First-principles data

Within r2SCAN+rVV10, a (001) slab of orthorhombic As1 Nb1 Ni1 in Pnma (10.8 Å thick layer) is found to have a work function of 4.11 eV. A (11-20) slab of rhombohedral C4 Nb2 Ta1 W1 in R3m (6.3 Å thick layer) was studied in HSEsol (remark: doubtful: it includes the strain energy of another functional's geometry), where its surface energy equals 3.37 J/m2. Within PET-OMAD-S (machine-learned potential), rhombohedral Mo3 V4 in R-3m is found to have an elastic constant C44 of 66.46 GPa, a Poisson's ratio (Hill average) of 0.393, a longitudinal speed of sound in a polycrystal of 5.655 km/s, a transverse speed of sound in a polycrystal of 2.375 km/s and an elastic Debye temperature of 332.7 K. Within r2SCAN+SOC, triclinic Mo1 Ta12 W5 in P-1 (far configuration) is found to have a density of states within about 0.4 eV of the Fermi level of 0.937 states/eV per atom. Sb substituting for Sn (11-fold site) in SrSn4 in C2/c (1 in 24) was studied in PET-OMat-S (machine-learned potential), where its substitution energy equals 0.01 eV. monoclinic C8 Si5 Ti3 in Pm was studied in B3LYP, where its calculated widest gap near the Fermi level equals 2.359 eV and its calculated gap between filled and empty levels equals 2.359 eV. The (001) surface of Ag2TeO3 in P21/c (10.8 Å film) was studied in HSE06 hybrid DFT, where its calculated smallest direct gap equals 3.376 eV. Within MS0, Na substituting for Mg in MgAuBiTe3 in P21/m (1 in 4) (remark: doubtful: it includes the strain energy of another functional's geometry) is found to have a substitution energy of -0.40 eV. Within r2SCAN meta-GGA, the neutral V(Ba) defect (site 2 of 2) in trigonal Ba3 Hf1 O9 Ti2 in P-3m1 (30-site supercell) (remark: doubtful: this method may have relaxed the cell to another structure than the given one) is found to have a net spin moment of the cell of 2 μB and a largest spin moment on one atom of 0.782 μB. Within N12, a (100) slab of monoclinic Au3 Cu4 Rh1 in C2/m (6.0 Å thick layer) is found to have a work function of 4.62 eV. The (0001) surface of ScPd2In2 in P-3m1 (5.5 Å film) was studied in PBEsol+DMFT, where its largest lasting moment of a d shell in the paramagnet equals 0.000 μB, its largest instantaneous moment of a d shell equals 0.701 μB and its mass enhancement of the quasiparticles equals 1.003. Within LAK, the neutral V(Ge) defect (next to 2 Si and 2 Sn) in triclinic Ge3 Si4 Sn5 in P1 (24-site supercell) is found to have a calculated gap between filled and empty levels of 0.000 eV.